DFT results

crystal	symmetry	system	method	surface energy [J/m2]
In$_{2}$GaSb$_{3}$	P3m1, No. 156	(11-20) surface plane, 9.0 Å film	PET-OMat-S (machine-learned potential)	0.35